DFT results

We ran r2SCAN on Mn at the (10-12)[1-210] symmetric tilt grain boundary in hcp Ru (1.46 solute atoms per nm²) (remark: this method missed its lab check) and found that its solute segregation energy from its most stable site in bulk Ru to the most favourable segregation site (negative for exothermic segregation) is -0.38 eV.